First-principles data

At the SevenNet-l3i5+D3(BJ) (machine-learned potential) level, NaBiO3 (R-3c) shows a shear modulus (Hill average) of 38.99 GPa, a Young's modulus (Hill average) of 103.9 GPa, an elastic constant C11 of 190.8 GPa, an elastic constant C12 of 86.50 GPa, an elastic constant C13 of 64.74 GPa and an elastic constant C33 of 134.6 GPa.